Simulation summary

Formula	Space group	System	Functional	Frequency of the lowest Γ-point optical mode (negative values denote imaginary frequencies) [1/cm]	Average κ_L at 300 K [W m⁻¹ K⁻¹]	κ_L perpendicular to c at 300 K [W m⁻¹ K⁻¹]	Lattice thermal conductivity parallel to c (300 K) [W m⁻¹ K⁻¹]	Average lattice thermal conductivity of the isotopically pure crystal at 300 K [W m⁻¹ K⁻¹]
Al2AsSb	P-4m2	-2.4% uniaxial strain along [001]	PBEsol	71.58	34.86	37.28	30.02	35.41